| Compound | Symmetry | Method | Shear modulus G [GPa] | Elastic modulus [GPa] |
|---|---|---|---|---|
| Fe8 Hf1 Nb3 | P3m1, No. 156 | r2SCAN | 93 | 235 |
| H4 Pd1 Sc5 | P4/mmm, No. 123 | r2SCAN | 46 | 117 |
| C1 Co1 Th1 | P4_2/mmc, No. 131 | r2SCAN | 44 | 120 |
| Cs2 Fe1 Ni1 O4 | R-3, No. 148 | r²SCAN+U | 26 | 69 |
| B8 Mo3 Ti1 | P6/mmm, No. 191 | r2SCAN | 176 | 442 |
| Cr4GaGeC2 | P-6m2 | r2SCAN | 88 | 213 |
| Cu3 Fe1 O3 | Amm2, No. 38 | r²SCAN+U | 30 | 83 |
| CoMnAlO4 | Imma | r²SCAN+U | 73 | 194 |
| F6 Ge1 Rb2 | Immm, No. 71 | r2SCAN | 7 | 20 |
| Cr6 Ga4 Pd1 | P4/mmm, No. 123 | r2SCAN | 73 | 175 |
| FeOsO4 | Pnc2 | r²SCAN+U | 101 | 264 |
| Cr1 I1 Se1 | Pmmn, No. 59 | r²SCAN+rVV10 | 21 | 50 |